DFT results

## bare Cu(111), surface Cu atom (bonded to 9 Cu, and to C of the adsorbate; 0.1 Å above the adsorbate-free surface's top heavy atom) beside intact adsorbed (1,3-cyclohexadiene)(methylcyclopentadienyl)iridium, coverage 0.67 per nm²
r2SCAN on r2SCAN+rVV10 geometries results
remark: partly dissociated, with a bond stretched by over 18%
ground-state QTAIM charge of Cu: 0.11 e
net Bader charge of the core-ionized copper atom, core-hole charge included: 0.60 e

## AlOs in Pm-3m, aluminum-site copper
DFT (r2SCAN) results
partial charge on copper from Bader analysis: 0.18 e
μ(Cu): 0 μB
relaxation volume: -1.6 Å3
minimum Cu-Os distance: 2.56 angstrom
minimum Cu-Al distance: 3.00 angstrom